## FeB-type titanium monosilicide (Pnma)
DFT-PBEsol results
formation energy from the elements: -0.8 eV atom⁻¹
observed: formation enthalpy = -39.2 kcal/mol (orthorhombic)

## Li2NbBiO6 (R-3), (11-20) surface, 5.2 Å film
DFT-PBEsol results
electron affinity: 5.6 eV

## Ge1 N4 Si2 (P21/m), neutral N monovacancy (VN) (site 2 of 4), 28 atoms per supercell, pure elements as reference
DFT (LDA) results
E_form: 5.0 eV

## rock salt scandium nitride
DFT (LDA) results
longitudinal wave velocity of the polycrystalline aggregate: 10.00 km/s
polycrystalline transverse sound velocity: 6.196 km/s
elastic Debye temperature θD: 918.0 K
observed: Debye temperature = 721 K

## Pd1 Pt1 Si2 (100) surface (Pmn21), 5.3 Å thin film
PET-MAD-S 1.6 (machine-learned potential) results
surface energy σ: 1.5 J m⁻²

## Mg1 O2 Zn1 (11-20) surface (P3m1), 6.5 Å thin film
DFT-PBEsol results
surface energy σ: 1.2 J m⁻²

## zinc tungstate (001) surface (P2/c), 7.5 Å thin film
SevenNet-0 (machine-learned potential) results
surface energy σ: 1.0 J m⁻²

## GaBi, (110) film, about 11 Å thick, with Sb for the outermost Bi
DFT-PBE results
WF: 4.3 eV

## Hf1 Ni2 Si2 (100) surface (I4/mmm), 5.6 Å thin film
DFT-PBE results
remark: doubtful: it includes the strain energy of another functional's geometry
surface energy σ: 2.2 J m⁻²

## NaBeSb (P63/mmc), neutral Sb-on-Be antisite, under -1.6% of biaxial strain in the (0001) plane, 24-atom cell, from the pure elements
DFT (LDA) results
remark: doubtful: it includes the strain energy of another functional's geometry
E_form: 1.4 eV

## potassium hydride (110) surface (Fm-3m), 7.9 Å thin film
PET-OMat-S (machine-learned potential) results
surface energy σ: 0.3 J m⁻²

## Sc3AlIn2N6 (C2/m)
DFT-PBEsol results
remark: doubtful: it includes the strain energy of another functional's geometry
formation energy from the elements: -1.1 eV atom⁻¹